crystal & space group & theory & result \\
\hline
LiGaAlSbO6 & Pna21 & r2SCAN & computed band gap 3.30 eV \\
cubic CoNiSb & F-43m & r2SCAN & elastic shear modulus 40 GPa; E-modulus 108 GPa \\
monoclinic AgAuInGaO4 & P2/c & HSE06 & computed band gap 1.37 eV \\
BeInAlSiP4 & I-4 & r2SCAN & net magnetization 0.00 μB/atom \\